Calculated properties

1. wurtzite AlN (P63mc), O on N's site next to O on N's site, charge -1, spin 1/2, about C1 symmetry, nucleus: O with 3 Al at 1.80 to 1.91 Å, part of the defect, 1.91 Å from the atom with the most spin: HSE (remark: this charge is never the stable one) isotropic ¹⁷O hyperfine constant A_iso -9.37 MHz, ¹⁷O anisotropic hfi parameter (A∥ − a)/2 -5.25 MHz, CQ(¹⁷O) 2.97 MHz, asymmetry parameter η 0.54, Voronoi spin population of the atom 0.026 electrons, Ns↑ − Ns↓ in the atom's PAW sphere 0.001 electrons
2. monoclinic HfO2, C(O)–Zr(Hf), charge +1, spin 1/2, on the O site with 3 Hf at a mean 2.08 Å, about C1 symmetry, nucleus: O with 3 Hf at 2.04 to 2.10 Å, 2.75 Å from the atom with the most spin: DD-PBE0 on HSE06 geometries isotropic ¹⁷O hyperfine constant A_iso -11.1 MHz, ¹⁷O anisotropic hfi parameter (A∥ − a)/2 -4.46 MHz, CQ(¹⁷O) -0.86 MHz, Voronoi spin population of the atom 0.028 electrons